DFT-r2SCAN predicts that BaSr2PbO5 in Immm, No. 71 has an energy of formation of -2.4 eV/atom.